formula	symmetry	functional	result
PdTeSe	P3m1	HSE06	calculated bandgap energy 0.00 eV
Tc₂CaBa₃O₉	P3̄m1	r²SCAN	average Bader volume per Ba atom 22.0 Å3; average Bader volume per Ca atom 10.5 Å3; average Bader volume per Tc atom 9.6 Å3; average Bader volume per O atom 12.8 Å3
C₈H₈ClN₃S	P1̄	r2SCAN+rVV10 shifted to the HSE06 gap	refractive index in the long-wavelength limit 1.95; optical dielectric constant 3.79; n(589 nm) 2.07; long-wavelength birefringence 0.750; Δn(589 nm) 0.966; optical absorption edge at 1 μm⁻¹ (direct transitions only) 3.46 eV
Sc2Zr4In3N3	C2/c	r²SCAN	principal component of the electric field gradient at the scandium site 1.63 ×10²¹ V/m²; ηQ(Sc) 0.02; Sc quadrupolar coupling constant CQ (absolute value) 8.65 MHz; highest nuclear quadrupole resonance frequency of scandium 1.85 MHz
Er₂Cs₃I₉	P6₃/mmc	r2SCAN+rVV10	electron occupation of the 5p subshell per cesium atom 6.0; mean energy of the filled cesium 5p states measured from the valence band edge -7.57 eV; electron occupation of the 5d subshell per erbium atom 1.9; electron occupation of the 5p subshell per iodine atom 5.4; mean energy of the filled iodine 5p states measured from the valence band edge -1.39 eV
Ce₂SrS₄	I4̄2d	HSE06	calculated smallest direct gap 3.13 eV
Y₃Se₂	P3̄m1	r2SCAN+rVV10	ΔEf -1.60 eV atom⁻¹
LaAgAu	Immm	r²SCAN	L* 80; a* value 0.00; color parameter b* 7; C* 7
Ga₂ScLa₂	C2/m	r²SCAN	ρλ figure of merit along the worst transport axis 64.6 ×10⁻¹⁶ Ω m²; spin polarization P of the electric current 14 %
ZnPd₂Ba₂	Immm	r²SCAN	C_abs/V of a small sphere in water (400–700 nm) 23 μm²/μm³; C_abs/V of a small sphere in water (700–1350 nm) 8.0 μm²/μm³
C₁₈H₄₆Cl₂N₂O₂Si₂	P1̄	r2SCAN+rVV10	bulk modulus K 12 GPa
Ge₂Ta₂O₇	Cmc2₁	r²SCAN	a-axis hole mass mh,a 1.2 m_e; effective hole mass along the crystallographic c axis 3.0 m_e; m*h,b 29 m_e
PdIr₂Rh₄	R3̄m	r²SCAN	imaginary dielectric function ε2 (interband only) at 0.5 eV 258; imaginary dielectric function ε2 (interband only) at 0.75 eV 107; imaginary dielectric function ε2 (interband only) at 1 eV 64; imaginary dielectric function ε2 (interband only) at 1.25 eV 50; imaginary dielectric function ε2 (interband only) at 1.5 eV 39; imaginary dielectric function ε2 (interband only) at 2 eV 31
CrTe₂F	R3̄m	r2SCAN+rVV10	volume per atom 26.0 Å³ per atom
GaCr₅	Cmmm	r²SCAN	calculated smallest direct gap 0.24 eV
AsN₄S₄F₅	P2₁/m	r2SCAN+rVV10	electron occupation of the 4s subshell per arsenic atom 0.7; mean energy of the filled arsenic 4s states measured from the valence band edge -11.31 eV; electron occupation of the 4p subshell per arsenic atom 1.0; mean energy of the filled arsenic 4p states measured from the valence band edge -7.34 eV; electron occupation of the 2p subshell per nitrogen atom 3.5; mean energy of the filled nitrogen 2p states measured from the valence band edge -4.00 eV